{"compound": "Li2Ag3PuO6", "space_group": "C2/m", "method": "r2SCAN shifted to the HSE06 gap", "refractive index extrapolated to infinite wavelength": 2.64, "ion-clamped dielectric constant": 6.98, "n at 589 nm": 3.42, "birefringence in the long-wavelength limit": 0.113, "Δn at 589 nm": 0.543, "absorption threshold for vertical transitions at α = 1 μm⁻¹ [eV]": 2.05}
{"compound": "RbLa2NbO6", "space_group": "C2/m", "method": "r2SCAN shifted to the HSE06 gap", "refractive index extrapolated to infinite wavelength": 1.97, "ion-clamped dielectric constant": 3.87, "n at 589 nm": 2.00, "birefringence in the long-wavelength limit": 0.017, "Δn at 589 nm": 0.020, "Abbe no.": 37}